Computed values

formula	symmetry	case	lab value	method	remark	result
monoclinic PtSeSO₈	Cm, #8	-	-	rVV10	without LO-TO splitting	top optical phonon 1252 cm⁻¹
monoclinic NiSr₂BaO₄	C2/c, #15	at 2.5 GPa	-	DFT (r2SCAN)	without LO-TO splitting	top optical phonon 646 cm⁻¹
cubic YLa₃O	Pm3̄m, #221	at 0.5 GPa	-	hybrid DFT (HSE06)	-	calculated band gap 0.00 eV
Cs2LiTlCl6	Fm-3m	+1% biaxial strain in the (001) plane	-	DFT (PBEsol)	-	energy relative to the unstrained cell 0.622 meV/atom; mean in-plane stress, positive in tension 0.349 GPa
tetragonal NbCa₂O₄	I4/mmm, #139	-	-	DFT (PBEsol)	-	density of states within about 0.2 eV of the Fermi level 0.385 states/eV per atom
CaF2-type platinum dialuminide	-	-3.6% uniaxial strain along [001]	-	LAK	-	density of states within about 0.2 eV of the Fermi level 0.376 states/eV per atom; mean Fermi velocity 10.26 10⁵ m/s; energy relative to the unstrained cell 7.298 meV/atom; uniaxial stress, positive in tension -3.881 GPa
orthorhombic AlIn₃Sb₂As₂	Pmm2, #25	-	-	r²SCANh	-	calculated band gap 0.66 eV
cubic AlCuNiIr	F4̄3m, #216	-	-	hybrid DFT (HSE06)	-	volume 12.4 Å³ per atom
As2O2Se	I4/mmm	-	-	DFT (PBEsol)	without LO-TO splitting	top optical phonon 454 cm⁻¹
trigonal Hf₃S₃Se₂Te	P3m1, #156	-	-	hybrid DFT (HSE06)	-	density of states within about 0.2 eV of the Fermi level 0.102 states/eV per atom
hexagonal Ru₅Ta	P6̄2m, #189	-	-	AM05	-	volume 14.0 Å³ per atom
Rb2KTlI4	P2/m	-	-	DFT (PBEsol)	-	volume 45.2 Å³ per atom
rhombohedral PbBrI	R3̄m, #166	-2% biaxial strain in the (0001) plane	-	DFT-LDA	-	calculated smallest direct gap 1.959 eV
tetragonal VLi₂NaO₄	I4̄2m, #121	-	-	LMBJ	-	mean electron mass 5.28 electron masses
tetragonal ZnAg₂SiS₄	I4̄2m, #121	-	-	r²SCAN+D3(BJ)-ATM	-	static permittivity 8.5
monoclinic Hg₃MgSSe₂Te	Cm, #8	-2.4% biaxial strain in the (100) plane	-	DFT (PBEsol)	without LO-TO splitting	top optical phonon 347 cm⁻¹
orthorhombic Ag₅Ni	Cmmm, #65	-	-	PET-OMat-S (machine-learned potential)	-	volume 16.6 Å³ per atom
cubic ZnCa₃O₄	Pm3̄m, #221	-	-	DFT (PBEsol)	doubtful: the cell and its end members may not have kept one structure	energy of mixing from CaO and ZnO in the Fm-3m structure 64.74 meV/atom
Ni4ZnAl3	P4/mmm	-	-	DFT-LDA	-	density of states within about 0.2 eV of the Fermi level 0.450 states/eV per atom
monoclinic Mg₅S₃Se₂	Cm, #8	+2.4% biaxial strain in the (001) plane, other dimensions held	-	DFT (PBEsol)	-	lowest optical phonon at the zone centre (negative if imaginary) 68.67 cm⁻¹; mean electronic relative permittivity 4.412; long-wavelength refractive index (mean over directions) 2.100
orthorhombic thionyl difluoride	Pca2₁, #29	-	-	PET-OMAD-S+D3(BJ) (machine-learned potential)	-	volume 16.9 Å³ per atom
tetragonal GaHfCo₂	P4/mmm, #123	+3% biaxial strain in the (001) plane	unstrained GaHfCo2 (Heusler): saturation moment per atom = 0.15 μB	hybrid DFT (HSE06)	-	net moment 0.26 μB per atom
orthorhombic RhLaSi₃	Fmm2, #42	-	-	DFT (PBEsol)	-	volume 17.6 Å³ per atom
SrPb2Bi	P4/mmm	-	-	PET-MAD-S 1.6 (machine-learned potential)	without LO-TO splitting	top optical phonon 121 cm⁻¹
monoclinic Zn₃Mg₂S₃Se₂	Cm, #8	-	-	hybrid DFT (HSE06)	-	highest zone-centre vibration of the computed cell 359.7 cm⁻¹; energy of mixing from Zn5S3Se2 and Mg5S3Se2 in the Cm structure 22.01 meV/atom
MnFePt2Ni4	C222	-	-	DFT (r2SCAN)	-	density 12.27 g/cm³; mean distance to the nearest neighbour 2.586 Å; lattice constant a 5.208 Å; lattice constant b 7.333 Å; lattice constant c 5.213 Å; mean distance from Fe to its 12 nearest neighbours 2.596 Å
orthorhombic RuNi₃Mn₂Sc₂	Fmmm, #69	-	-	hybrid DFT (HSE06)	-	lowest optical phonon at the zone centre (negative if imaginary) 105.3 cm⁻¹
Zn3SSe2	I-4m2	+0.8% biaxial strain in the (001) plane	-	evGW0@r²SCAN	-	calculated smallest direct gap 2.991 eV
tetragonal magnesium germanium diphosphide	P4̄m2, #115	-1.5% uniaxial strain along [100]	-	PET-OMat-S (machine-learned potential)	without LO-TO splitting	top optical phonon 375 cm⁻¹
monoclinic Ga₂Au₂Se₃S	Pm, #6	on the lattice of Au2Al2Se3S	-	r²SCAN+D3(BJ)	without LO-TO splitting	top optical phonon 361 cm⁻¹
monoclinic WMoS₆	C2/m, #12	-	-	SCAN+rVV10	-	energy of formation -0.35 eV per atom
tetragonal SnTiO₄	I4̄m2, #119	+1.5% biaxial strain in the (001) plane	-	DFT-LDA	-	calculated band gap 2.34 eV